Computed values

At the MS-PBEl level, Sr3RuO6 (space group R-3) shows a net moment of 0.2 μB per atom.